Calculated properties

ordered Hf$_{0.5}$Zr$_{0.5}$Zn(1 1 0) surface (Fm$\bar{3}$m) / r²SCAN / work function Φ 4.22 eV
LiSc2Os (Fm-3m), (331) surface / r2SCAN+rVV10 / work function Φ 3.36 eV
AlB2-type MnB$_2$(11$\bar{2}$3) surface (P6/mmm) / r²SCAN / work function Φ 4.70 eV; vs measured: MnB2 (P6/mmm): work function = 4.14 eV (thermionic constant term, thermionic emission)
Ti$_4$BN$_2$(0 2 3) surface (Cmcm) / r²SCAN / work function Φ 3.61 eV
CoNi$_2$(0 0 1) surface (Immm) / r²SCAN / work function Φ 4.50 eV
TaTeS(0 0 1) surface (P2$_1$/m) / r2SCAN+rVV10 / work function Φ 5.38 eV
TiWSi(1 1 2) surface (Pnma) / r²SCAN / work function Φ 4.42 eV
hcp Ni(10$\bar{1}$0) surface (P6$_3$/mmc) / r²SCAN / work function Φ 4.73 eV; vs measured: Ni (phase not stated): work function = 5.15 eV (clean surface in vacuum)
LaMg$_3$Rh(1 0 $\bar{1}$) surface (P2$_1$/m) / r²SCAN / work function Φ 3.11 eV
Mo$_2$RuB$_2$(1 1 0) surface (Pnnm) / r²SCAN / work function Φ 4.16 eV
LuNiP(0001) surface (P6$_3$/mmc), ISPIN = 1 / r²SCAN / work function Φ 2.72 eV
ZrMoMn(1 1 2) surface (Cmcm) / r²SCAN / work function Φ 3.66 eV
Pr$_2$ErSi$_2$(3 1 0) surface (P4/mbm) / r²SCAN / work function Φ 3.29 eV
V6CoNi (Pm-3), (321) surface, no spin / r²SCAN / work function Φ 4.04 eV
Y$_6$GaTe$_3$Se$_2$(1 0 $\bar{1}$) surface (C2/m) / r2SCAN+rVV10 / work function Φ 3.10 eV
LaGa$_6$(2 0 1) surface (P4/nbm) / r²SCAN / work function Φ 4.06 eV